crystal	space group	case	method	remark	calculated smallest direct gap [eV]
GaAl3P3Sb	Cm	-2% uniaxial strain along [010]	r2SCAN+D3(BJ)	-	0.522
Zr2Pt2GaSb	I-42d	[110] axis strained uniaxially by +0.8%	r2SCAN	-	1.168
K2GaAlO4	P2/m	-	PBEsol	-	3.929
B2AsSb	P-4m2	-	TASK	-	1.187
Ba3Ti2S7	I4/mmm	0.5 GPa	HISS	doubtful	1.142
CdMg6S7	R3m	-	OFR2	-	2.463
La4O4TeS	Cmmm	+1.6% equibiaxial strain in (100)	B3PW91	-	3.724
ordered Ga0.5Al0.5As0.5Sb0.5	P3m1	8 GPa	r2SCAN	-	0.967
CsRbMg3SiAs4	P2	+1.5% shear strain between [010] and [100]	HSE06	-	1.890
wolframite InTaO4	P2/c	+1% uniaxial strain along [010]	TASK	-	5.133
RbNaMgO2	C2/c	5 GPa	HSE06	-	4.706
In5GaP5As	P3m1	-2% biaxial strain in the (11-20) plane	PBEsol0	-	1.519
NaSrP	P4/nmm	-	HSE06	-	0.869
CsRb2KS2	P-4m2	-	DSH	-	4.437
Li5CuO4	C2/m	(100) in-plane biaxial strain of -1.5%, no out-of-plane cell relaxation	PBEsol+U	-	1.368
SnZnSe2	R3m	on the lattice of SnZnS2	r2SCAN+rVV10	-	0.891
Ag3AuS2	R32	-	TPSSh	-	2.237
In3B2P3As2	Imm2	-	HSE06	-	0.725
Pb4HgSe3Te2	R3m	-	DD-r2SCANH	doubtful: the cells may differ in a second way, such as a distortion that only some of them made, so their differences needn't come from the stated change	1.033
LaAgZnAs2	P3m1	-	HSE12s	-	0.834
Zr2N2O	I4/mmm	-	M06-HF	-	8.718
ordered LiCl0.5Br0.5	P-4m2	2 GPa	BLYP+D3	-	5.776
B2CO	I-42d	-	GW (G0W0@HSE06)	-	5.658
AlB2N2P	I-4m2	[001] axis strained uniaxially by -1.5%	DD-RSH-CAM	-	2.459
ZnHfN2	P3m1	[0001] axis strained uniaxially by +1.5%	GW (G0W0@r2SCAN)	-	3.453
Cs4Cu4Te3Se	Cm	-3% uniaxial strain along [100]	evGW@r2SCAN	-	2.414
K2Pt3Se4	Fmmm	at the lattice parameters of Rb2Pt3Se4	HSE06	-	2.100
YGaI4	C2/m	-	vdW-DF3-opt1	-	1.041
AuNO3	R3c	at the lattice parameters of AgNO3	optB88-vdW	doubtful: a control may not isolate what it is meant to, or may not be quite as described	0.822
ordered K0.5Li0.5O	P63/mmc	-	WC	-	1.523
CuAl3P2S2	P-4m2	-	HSE12	-	2.586
MgSrNF	R3m	-	HSE06	-	2.398